| crystal | symmetry | case | method | remark | result |
|---|---|---|---|---|---|
| Bi5SbS4Te5 | No. 8 | ultrathin sheet, 1 layer thick | HSE06+D3(BJ) | - | ionization energy 6.1 eV |
| PdTl2F6(110) | No. 225 | 12.1 Å slab | optPBE-vdW | doubtful: it includes the strain energy of another functional's geometry | surface energy 0.2 J/m2 |
| ZrSnPt2S8 | No. 164 | neutral Sn antisite on the S site (site 2 of 4), 36 atoms per supercell | r²SCAN+D3(BJ) | doubtful | net spin moment of the cell 0.166 μB; largest spin moment on one atom 0.015 μB |
| ordered Mg0.5Zn0.5Se | No. 1 | - | LC-ωPBE | - | computed widest gap near the Fermi level 7.620 eV; computed gap between filled and empty levels 7.620 eV |
| Sc2Ir2O7 | No. 227 | - | r²SCAN+rVV10 | - | density of states within about 0.4 eV of the Fermi level 0.475 states/eV per atom |
| Au5Ag4(100) | No. 139 | 13.0 Å slab | r²SCAN+D4 | doubtful | density of states within about 0.2 eV of the Fermi level 0.212 states/eV per atom |
| Ir3Co | - | slab cut parallel to the (100) plane, roughly 8 Å in thickness, outermost Co sites occupied by Fe | PBEsol+DMFT | - | computed band gap 0.0 eV |
| HfTi2Cu3Ga3 | No. 38 | - | PET-OMat-S (machine-learned potential) | - | transverse speed of sound in a polycrystal 2.751 km/s; elastic Debye temperature 368.4 K |